DFT results

PBEsol on HSE06 geometries predicts that Sc on Ga's site next to a vacancy of Ga in wurtzite GaN (P63mc) (charge -2, spin 1/2, about C1 symmetry, nucleus: Ga with 4 N at 1.92 to 1.95 Å, 1.93 Å from the atom with the most spin) (remark: the isotropic part lacks core polarization) has an isotropic hf interaction constant a of ⁶⁹Ga of -74.2 MHz and a Ga-69 dipolar hyperfine constant A_dip (A∥ = A_iso + 2A_dip) of 2.93 MHz.